According to transition-state theory on HSE06-D3(BJ)//r²SCAN+rVV10, the reaction O-H* + (O)2ZrCl2* → (O)3ZrCl* + HCl (later ligand exchange; following O-H* + ZrCl4 → O-ZrCl3* + HCl and then O-H* + O-ZrCl3* → (O)2ZrCl2* + HCl; the grafted Zr is bonded to two O and one OH of the surface) on amorphous SiO2 with 4.1 OH per nm² (1.45 nm² cell) (remark: r2SCAN+rVV10 missed its lab check on barriers; one patch of a glass that a learned potential made; the products lie above the transition state) has a log10[k(100 °C)/s⁻¹] of 1.2, a log10[k(200 °C)/s⁻¹] of 3.8, a log10[k(300 °C)/s⁻¹] of 5.5 and a log10[k(400 °C)/s⁻¹] of 6.7.